First-principles data

| crystal | case | theory | remark | result |
|---|---|---|---|---|
| N-precovered Ru(0001) (3.9 N per nm²) with adsorbed CHCHCHC | surface cell area 1.02 nm² | r2SCAN+rVV10//rev-vdW-DF2 | the same calculation in rev-vdW-DF2 missed its lab check on clean surfaces; the layer rearranges into a higher form than its reference, and a lower one may exist; the search may have missed a lower arrangement of the layer | formation energy with CH4(g) and H2(g) as reference states 4.33 eV; adsorption energy difference from the bare surface (positive if weaker) 0.97 eV |
| cyclo[C(CH3)CH2CH2CHCH] adsorbed on Ir(211) | - | optB88-vdW//rev-vdW-DF2 | the same calculation in rev-vdW-DF2 missed its lab check | formation energy with CH4(g) and H2(g) as reference states 3.17 eV |
| F_i in amorphous InGaZnO4 | at a site where it rests at charge -1 as a fluoride ion, with F bonded to Zn at 1.98 Å, In at 2.23 Å, Zn at 2.36 Å, Zn at 2.39 Å, Fermi level at the conduction band minimum, against ½F2 | DD-PBE0 | a learned potential made the glass; not checked against measurements; one site in one model; includes a lasting rearrangement of the glass | energy of formation for charge state -1 -3.80 eV |
| V_O near the a-Al2O3/a-In3GaZn2O8 interface | mixed Al/Ga/In coordination (1/1/1), 0.1 Å inside a-In3GaZn2O8 from interface 1, EF at the top of the a-In3GaZn2O8 valence band, μ set by molecular O2 | r²SCAN | one site in one model; not checked against measurements | formation energy for a defect charge of +1 2.64 eV; formation energy for a defect charge of 0 4.27 eV |